First-principles data

Within r²SCAN, interstitial Au in alpha-quartz GeO2 in P3121 is found to have a distance from the Au atom to its nearest neighbour, O (charge +3) of 1.97 Å, a distance from the Au atom to its nearest neighbour, O (charge +1) of 2.05 Å and a distance from the Au atom to its nearest neighbour, Ge (charge -1) of 2.32 Å.